Calculated properties

Within DFT (r2SCAN), VCrRh6 (space group P63/mmc) is found to have a mass density of 11.10 g/cc, a decomposition energy ΔEd (compound minus competing phases) of 31 meV per atom, an E_coh of 5.36 eV per atom and a total density of states (TDOS) at EF of 0.85 per eV per atom.
CuZnI3 (space group C2221) was studied in r2SCAN+rVV10, where its mass density equals 5.30 g/cc, its decomposition energy ΔEd (compound minus competing phases) equals 4 meV per atom and its E_coh equals 2.51 eV per atom.
K3OCl (space group Cmcm) was studied in DFT (r2SCAN), where its mass density equals 2.13 g/cc and its E_coh equals 2.91 eV per atom.
RbBrCl2 (space group I4/mcm) was studied in DFT (r2SCAN), where its mass density equals 2.93 g/cc, its decomposition energy ΔEd (compound minus competing phases) equals 19 meV per atom and its E_coh equals 2.36 eV per atom.
Within DFT (PBE), B2 TiRu is found to have a mass density of 8.45 g/cc, a decomposition energy ΔEd (compound minus competing phases) of -513 meV per atom, an E_coh of 6.77 eV per atom and a total density of states (TDOS) at EF of 0.26 per eV per atom.
Ti4H3 (space group I41/amd) was studied in DFT (r2SCAN), where its mass density equals 4.17 g/cc, its E_coh equals 4.00 eV per atom and its total density of states (TDOS) at EF equals 0.70 per eV per atom.
Mg4GeSi (space group P4/mmm) was studied in DFT (r2SCAN), where its mass density equals 2.57 g/cc, its decomposition energy ΔEd (compound minus competing phases) equals 0 meV per atom and its E_coh equals 2.84 eV per atom.
Within DFT (r2SCAN), Li2MnCl4 (space group Imma) is found to have a mass density of 2.44 g/cc, a decomposition energy ΔEd (compound minus competing phases) of -6 meV per atom and an E_coh of 3.54 eV per atom.